{"formula": "(100)-oriented Au3Ag2In surface", "sg": "Pmmn", "case": "9.6 Å thick", "xc": "HSE", "work function [eV]": 4.74}